Calculated properties

- trigonal ordered AlTe₀.₅Se₀.₃₇₅S₀.₁₂₅ (space group P3m1, no. 156), on the lattice of Ga8Te4Se3S: PBE+D3(BJ) me* 0.50 m_0
- rhombohedral Hf₅C₂N₃ (space group R3̄m, no. 166), +1.2% biaxial strain in the (0001) plane: PBE lattice constant a 3.282 angstrom, c 39.35 angstrom, density 13.00 g/cm^3, average nearest-neighbor distance 2.289 angstrom, shortest Hf–neighbor distance in the first coordination shell 2.274 angstrom, distance from Hf to its farthest first-shell neighbor 2.341 angstrom
- CdHgZn2S4 (space group P3m1): PBE volume per atom 23.3 Å^3/atom
- VSnS₄, nanosheet, +2% biaxial strain in its plane: r2SCAN work function φ 6.37 eV
- tetragonal ordered Hf₀.₅Zr₀.₅TaO₄ (space group P4̄m2, no. 115): PBE density 9.521 g/cm^3, average nearest-neighbor distance 2.064 angstrom, lattice constant a 3.592 angstrom, c 10.27 angstrom, ⟨dNN⟩ (Ta site, 4-fold coordination) 2.050 angstrom
- A-lanthanum oxide: PBEsol (remark: doubtful) me* 1.29 m_0
- NaCl-type strontium telluride: PBEsol (remark: without LO-TO splitting) maximum zone-center phonon frequency (no LO-TO splitting) 119 1/cm
- tetragonal RbH₈GaN₄ (space group P4/n, no. 85): PBEsol formation energy from the elements -0.45 eV/atom
- rhombohedral ordered Sc₀.₈Al₀.₂N (space group R3̄m, no. 166), -1.5% uniaxial strain along [11-20], other dimensions held: PBE average nearest-neighbor distance 2.191 angstrom, shortest Al–neighbor distance in the first coordination shell 2.113 angstrom, distance from Al to its farthest first-shell neighbor 2.149 angstrom
- InGaS2 (space group R3m): SevenNet-0+D3(BJ) (machine-learned potential) lowest optical phonon frequency at Γ (imaginary shown as negative) 42.07 1/cm
- monoclinic SiO₂ (silica) (space group C2, no. 5), at 10 GPa: PBE distance from O to its farthest first-shell neighbor 1.654 angstrom, dilatation ΔV/V -23.16 %
- monoclinic TaNb₂VO₁₀ (space group Pm, no. 6): r2SCAN lattice constant a 5.389 angstrom, unit-cell edge length b 3.479 angstrom, c 12.15 angstrom, density 4.212 g/cm^3, average nearest-neighbor distance 1.811 angstrom, lattice angle β of the conventional cell 91.13 °